crystal, system, method, remark, result
clean monoclinic HfO₂(1̄11) surface, "Si atom (in CH3Cl2Si; bonded to C and 2 Cl, and to O of the surface) of reacted SiMeCl3 (split into CH3Cl2Si (on Hf and O) and Cl (on Hf)), areal coverage of 0.76 per square nanometer", PBEsol ΔSCF on r2SCAN+rVV10 geometries, not checked against measurements; other products may be lower, core-level Si 2p3/2 binding-energy shift (relative to Si bonded to C and 3 Cl in gaseous SiMeCl3) -0.92 eV
"clean (010)-oriented NiSi surface (Pnma convention, b shorter than a and c)", "Si atom (bonded to 2 Cl, and to 2 Si of the surface) of intact adsorbed SiCl2, areal coverage of 0.89 per square nanometer", PBEsol ΔSCF on r2SCAN+rVV10 geometries, "not checked against measurements; the thin slab distorts; the surface is metastable, as it has a lower form; at best metastable, as a reacted form is lower", EB(Si 2p3/2) + Φ(adsorbate-free surface) − EB(Si 2p3/2 of Si bonded to 2 Cl in gas-phase SiCl₂) -3.74 eV
pristine InP (110) facet, "Si atom (in Cl5Si2; bonded to 3 Cl and Si) of reacted Si2Cl6 (split into Cl5Si2 (on P) and Cl (on In)), areal coverage of 0.68 per square nanometer", PBEsol ΔSCF on r2SCAN+rVV10 geometries, not checked against measurements; other products may be lower, Si 2p3/2 XPS chemical shift referenced to the Si atom bonded to Si and 3 Cl in the free Si₂Cl₆ molecule -1.33 eV
OH-terminated amorphous SiO₂ (4.1 OH nm⁻²), "Si atom (in CH5OSi; bonded to H, O and C, and to O of the surface) of the adsorbed product of the step O-SiHMe(OEt)* + H2O → O-SiHMe(OH)* + EtOH (earlier: SiHMe(OEt)2 binds at O-H and loses OEt as EtOH), areal coverage of 0.69 per square nanometer", r2SCAN ΔSCF on r2SCAN+rVV10 geometries, "not checked against measurements; one small patch, and a learned potential made the glass; the surface is metastable, as it has a lower form; the product may have lower forms", "core-level Si 2p3/2 binding-energy shift (relative to Si bonded to H, 2 O and C in gaseous SiHMe(OEt)2) 0.73 eV; initial-state part of the Si 2p3/2 shift (relative to Si bonded to H, 2 O and C in gaseous SiHMe(OEt)2) 1.21 eV; final-state (screening) part of the Si 2p3/2 shift (relative to Si bonded to H, 2 O and C in gaseous SiHMe(OEt)2) -0.48 eV"
"clean, distorted cubic TaN(100) surface", "Si atom (bonded to 3 H and Si, and to N of the surface) of intact adsorbed Si2H6, areal coverage of 0.65 per square nanometer", r2SCAN ΔSCF on r2SCAN+rVV10 geometries, "not checked against measurements; the thin slab distorts; the surface is metastable, as it has a lower form; the slab is probably too thin, so it may be 0.4 eV off; at best metastable, as a reacted form is lower", "EB(Si 2p3/2) + Φ(adsorbate-free surface) − EB(Si 2p3/2, Si bonded to 3 H and Si in Si₂H₆ gas) -2.02 eV; initial-state part of the Si 2p3/2 XPS chemical shift relative to silicon with 3 H and one Si as bonded neighbors in Si₂H₆ vapor (work function of the surface before adsorption added) 1.10 eV; final-state contribution ΔE_final to the Si 2p3/2 BE shift from Si bonded to 3 H and Si in gaseous Si₂H₆ (vacuum-referenced by adding the adsorbate-free surface's work function) -3.12 eV"
adsorbate-free Rh (111) facet, "Si atom (bonded to H and 3 Cl) of intact adsorbed SiHCl3, areal coverage of 1.01 per square nanometer", PBEsol ΔSCF on r2SCAN+rVV10 geometries, "not checked against measurements; at best metastable, as a reacted form is lower", ΔBE(Si 2p3/2) vs. Si bonded to H and 3 Cl in SiHCl₃(g) (adsorbate-free surface work function added) -1.34 eV
"α-Al₂O₃ (0001) (hydroxylated, bridging OH: 15.3 nm⁻²)", "Si atom (in a molecule with no bond to the surface; bonded to H and 3 N) of intact adsorbed SiH(NMe2)3, areal coverage of 0.73 per square nanometer", PBEsol ΔSCF on r2SCAN+rVV10 geometries, not checked against measurements, ΔEB(Si 2p3/2) vs. gas-phase SiH(NMe2)3 Si bonded to H and 3 N -0.81 eV
"TiSi₂(001) (Strukturbericht C54, clean surface)", "Si atom (bonded to 2 Si and 2 Ti of the surface) of reacted SiI4 (split into Si (on Si and Ti) and 4 × I (on Ti)), areal coverage of 0.64 per square nanometer", r2SCAN ΔSCF on r2SCAN+rVV10 geometries, "not checked against measurements; the thin slab distorts; the surface is metastable, as it has a lower form; other products may be lower", "EB(Si 2p3/2) + Φ(adsorbate-free surface) − EB(Si 2p3/2 of Si bonded to 4 I in gas-phase SiI₄) -6.80 eV; initial-state Si 2p3/2 binding energy shift (vs. Si bound to 4 I in gaseous SiI₄, work function of the adsorbate-free surface added) -4.35 eV; final-state (FS) term of the Si 2p3/2 CLS (ref. Si bound to 4 I in SiI₄ gas, adsorbate-free surface WF added) -2.45 eV"
β-Si₃N₄ (0001) surface without adsorbates, "Si atom (bonded to 3 H and Si; 2.5 Å above the adsorbate-free surface's top heavy atom) of intact adsorbed Si2H6, areal coverage of 0.67 per square nanometer", PBEsol ΔSCF on r2SCAN+rVV10 geometries, "not checked against measurements; the surface is metastable, as it has a lower form; at best metastable, as a reacted form is lower", Si 2p3/2 XPS chemical shift referenced to the Si atom bonded to Si and 3 H in the free Si₂H₆ molecule -0.59 eV
"(111)-oriented CoSi₂ with a bare surface ending in the atomic planes Si, Co, Si", "Si atom (in Br2Si; bonded to 2 Br, and to Co and Si of the surface) of reacted SiBr4 (split into Br2Si (on Co and Si) and 2 × Br (on Co and Si)), areal coverage of 0.91 per square nanometer", RPBE ΔSCF on r2SCAN+rVV10 geometries, not checked against measurements; other products may be lower, EB(Si 2p3/2) + Φ(adsorbate-free surface) − EB(Si 2p3/2 of Si bonded to 4 Br in gas-phase SiBr₄) -3.73 eV
Ru(0001)-(2×2) with 0.25 ML of O in hcp sites, "Si atom (in a molecule with no bond to the surface; bonded to O and 3 C) of intact adsorbed SiMe3(OEt), areal coverage of 0.99 per square nanometer", PBEsol ΔSCF on r2SCAN+rVV10 geometries, not checked against measurements; the hole is probably overscreened in this small cell, "core-level Si 2p3/2 binding-energy shift (relative to Si bonded to O and 3 C in gaseous SiMe3(OEt), after adding the adsorbate-free surface's work function) -0.13 eV"
hydroxylated hexagonal La₂O₃(0001) (10.0 OH/nm²), "Si atom (in H2ISi; bonded to 2 H and I, and to O of the surface) of reacted SiH2I2 (split into H2ISi (on O) and I (on La)), areal coverage of 0.83 per square nanometer", HSE06 ΔSCF on r2SCAN+rVV10 geometries, "not checked against measurements; one of several forms of this termination; the surface is metastable, as it has a lower form; other products may be lower; a little less sure, as it converged slowly", Si 2p3/2 binding energy minus that of Si coordinated by 2 H and 2 I in gas-phase SiH₂I₂ -3.04 eV